Calculated properties

DFT-r2SCAN gives ErCoH6 (R-3m) a volume per atom of 7.4 Å^3/atom.
r²SCAN+rVV10 predicts that the (103) surface of SnTl2TeS2 (Pnma) has a surface energy per unit area of 0.26 J/m^2.
DFT-r2SCAN predicts that the (111) surface of CuNaSi (Pnma) has a surface energy per unit area of 0.62 J/m^2.
r²SCAN+rVV10 predicts that Au2PtS4 (Fmmm) has a magnetic moment per atom of 0.00 μB/atom.
harmonic phonons in HSE06 (as a correction to r²SCAN's) gives pyrite-type SnO2 (Pa-3) a HSE06 mean phonon frequency ⟨ω⟩ of 387 cm⁻¹, a zero-point vibrational energy calculated with HSE06 of 72.1 meV per atom, an ω_min of primitive-cell-doubling phonons (HSE06, negative if imaginary) of 105 cm⁻¹ and a highest phonon wavenumber from the HSE06 hybrid functional of 700 cm⁻¹.
a learned potential, harmonic, on a structure that the potential relaxed and DFT didn't gives RuTiYO6 (P2_1/c) a lowest zone-center optical phonon frequency (MLIP, imaginary shown as negative) of 71 cm⁻¹, an ω_max(Γ) (MLIP, no LO-TO splitting) of 818 cm⁻¹, a phonon ω_min over cell-doubling q (ML potential, < 0 if imaginary) of 52 cm⁻¹, a frequency of the most unstable phonon mode with a machine-learned interatomic potential (negative, or 0 if all modes are stable) of 0 cm⁻¹, a phonon ω_max (MLIP) of 825 cm⁻¹ and an average phonon frequency from a machine-learning interatomic potential of 382 cm⁻¹.
DFT-r2SCAN gives the (100) surface of alpha-CsSb (P212121) a surface energy per unit area of 0.16 J/m^2.
phonons alone in r²SCAN, at 300 K predicts that Ti2ScYB8 (P6/mmm) (spin-orbit: if heavy) has a resistivity due to phonon scattering at 300 K, calculated with the r2SCAN functional and any correction for spin-orbit interaction of 8.55 μΩ-cm and an electron mean free path λ at 300 K (r2SCAN, with any SOC correction) of 15.7 nm.
DFT-PBEsol predicts that PdBa2 (P4_2/mnm) has a volume per atom of 42.2 Å^3/atom.
Boltzmann equation in r²SCAN predicts that Zn3TlRbO4 (C2) (temperature: 300) has a r2SCAN BTE lattice thermal conductivity at 300 K, averaged over x, y and z of 1.31 W/m·K, a lattice thermal conductivity along the least conductive direction at 300 K (BTE, r2SCAN) of 1.09 W/m·K, a lattice thermal conductivity anisotropy ratio κ_max/κ_min at 300 K (BTE, r2SCAN) of 1.55, an average frequency-normalised phonon broadening at 300 K at the r2SCAN level of 4.1 % and a wave-like tunneling fraction of the lattice thermal conductivity at 300 K calculated with r2SCAN of 26 %.
r²SCAN+rVV10 predicts that Tl2GeS4 (P-1) has a volume per atom of 26.5 Å^3/atom.
DFT-r2SCAN predicts that the (10-11) surface of Mo3VN4 (P6_3mc) has a surface energy per unit area of 2.31 J/m^2.
optB86b-vdW gives GaZnBa4N4 (P-1) a magnetic moment per atom of 0.00 μB/atom.
DFT-r2SCAN gives MgNa3P (P-3m1) a shear modulus of 9 GPa and a Young's modulus of 21 GPa.
DFT-r2SCAN predicts that Al11KO17 (P6_3/mmc) (temperature: 300) has a Γ_4ph/Γ_total of heat-carrying phonons at 300 K (r2SCAN, BTE) of 7.0 % and a phonon mean free path at which the normalized cumulative κL reaches 0.5 (BTE with r2SCAN, T = 300 K) of 15.9 nm.
r²SCAN+rVV10 gives BiSbPo (P3m1) a ρ of 8.66 g/cm^3, a decomposition energy (negative if stable) of 66 meV per atom, a cohesive energy per atom of 2.62 eV atom⁻¹ and a total DOS at the Fermi energy of 0.055 per eV per atom.
DFT-r2SCAN gives GaAlO3 (R32) a magnetic moment per atom of 0.00 μB/atom.
DFT-r2SCAN predicts that WYN3 (R-3) has an E_form of -1.09 eV atom⁻¹.
r²SCAN+U predicts that AuFeO2 (P4_2/mcm) has a bulk modulus B of 129 GPa.
HSE06 with spin-orbit coupling where it matters, at 300 K gives SnP (R3m) (carriers: holes) a HSE06 hole DOS mass of 0.48 m_e.
DFT-HSE06 predicts that Cs4Mg3Cl10 (Cmce) has a calculated band gap Eg of 6.42 eV.
r²SCAN+U gives K4Cu3O5B (P-4) a ρ of 3.12 g/cm^3 and a decomposition energy (negative if stable) of 52 meV per atom.
r²SCAN+rVV10, quasi-harmonic to first order gives ZnLi4P2 (I2_12_12_1) a r2SCAN thermal pressure coefficient at 300 K of 3.51 MPa/K, a mode-averaged Grüneisen parameter at 300 K calculated with the r²SCAN functional of 1.43 and an αV/3 at 300 K (r2SCAN) of 23.9 ×10⁻⁶ K⁻¹.
DFT-r2SCAN predicts that CdSr2P2 (Cmc2_1) has a ρ of 4.28 g/cm^3, a decomposition energy (negative if stable) of -71 meV per atom and a cohesive energy per atom of 3.38 eV atom⁻¹.